Computed values

When tetragonal RhPd2Sn in P4/mmm is calculated with MACE-MPA-0 (machine-learned potential), the shear modulus (Hill average) is 62.01 GPa, the Young's modulus (Hill average) is 163.8 GPa, the elastic constant C11 is 204.7 GPa, the elastic constant C12 is 139.1 GPa, the elastic constant C13 is 114.7 GPa and the elastic constant C33 is 223.4 GPa.

We ran PBEsol on tetragonal K2CdO2 in I4/mmm and found that its shear modulus (Hill average) is 15.07 GPa, its Young's modulus (Hill average) is 39.09 GPa, its elastic constant C11 is 43.83 GPa, its elastic constant C12 is 17.22 GPa and its elastic constant C13 is 22.19 GPa.

When orthorhombic CdPb3Te4 in Pmm2 is calculated with PBEsol, the shear modulus (Hill average) is 21.87 GPa, the Young's modulus (Hill average) is 55.26 GPa, the Poisson's ratio (Hill average) is 0.264, the longitudinal speed of sound in a polycrystal is 2.915 km/s, the transverse speed of sound in a polycrystal is 1.651 km/s and the elastic Debye temperature is 171.8 K.

When rhombohedral Cd3Zn2S3Se2 in R3m is calculated with PET-OMat-S (machine-learned potential), the shear modulus (Hill average) is 20.82 GPa, the Young's modulus (Hill average) is 55.30 GPa, the elastic constant C11 is 85.96 GPa, the elastic constant C12 is 38.93 GPa, the elastic constant C13 is 34.05 GPa and the elastic constant C33 is 96.58 GPa.

We ran PET-OMAD-S (machine-learned potential) on rhombohedral LaPt2Sn in R-3m and found that its shear modulus (Hill average) is 29.00 GPa, its Young's modulus (Hill average) is 79.33 GPa, its elastic constant C11 is 169.2 GPa, its elastic constant C12 is 92.24 GPa, its elastic constant C13 is 70.02 GPa and its elastic constant C33 is 119.1 GPa.

We ran PBEsol on tetragonal Rb3TaO8 in I-42m and found that its shear modulus (Hill average) is 14.65 GPa, its Young's modulus (Hill average) is 38.17 GPa, its elastic constant C11 is 76.12 GPa, its elastic constant C12 is 24.21 GPa and its elastic constant C13 is 15.28 GPa.

When tetragonal Rh2PdGa in I4/mmm is calculated with PET-MAD-S 1.6 (machine-learned potential), the shear modulus (Hill average) is 43.41 GPa, the Young's modulus (Hill average) is 121.3 GPa, the elastic constant C11 is 213.6 GPa, the elastic constant C12 is 198.6 GPa, the elastic constant C13 is 176.8 GPa and the elastic constant C33 is 231.9 GPa.

We ran MACE-MPA-0 (machine-learned potential) on Ti2V2Au in I4/mmm and found that its shear modulus (Hill average) is 31.37 GPa, its Young's modulus (Hill average) is 86.35 GPa, its elastic constant C11 is 162.8 GPa, its elastic constant C12 is 68.78 GPa, its elastic constant C13 is 108.0 GPa and its elastic constant C33 is 166.7 GPa.